First-principles data

At the PBEsol on r2SCAN+rVV10 geometries level, an isolated slab with 8 metal-atom layers built from bulk ferroelectric Pca21 HfO2 in the (101) orientation (polar axis c, with 1 × (O replaced by NH) on each face per 36 Å² cell) (remark: not checked against measurements) shows an energy of the parent bulk crystal relative to the bulk monoclinic (P21/c) phase of 60.0 meV per cation.
At the one-shot HSE06 on r2SCAN+rVV10 orbitals and geometries level, an isolated slab with 8 metal-atom layers built from bulk ferroelectric Pca21 ZrO2 in the (101) orientation (polar axis c, with 3 × (O added as a peroxide) on each face per 37 Å² cell) (remark: not checked against measurements) shows an energy of the parent bulk crystal relative to the bulk monoclinic (P21/c) phase of 62.4 meV per cation and a change in ionization potential relative to the bare film (from the bulk VBM, averaged over both surfaces) of 1.27 eV.
At the one-shot HSE06 on r2SCAN+rVV10 orbitals and geometries level, a freestanding Hf0.5Zr0.5O2 membrane with (001) faces and 2 cation layers, derived from the monoclinic P21/c polymorph (Hf and Zr in alternate planes, in-plane lattice relaxed, with areas as cut, bare) (remark: not checked against measurements) shows an energy of the parent bulk crystal relative to the bulk monoclinic (P21/c) phase of 0.1 meV per cation.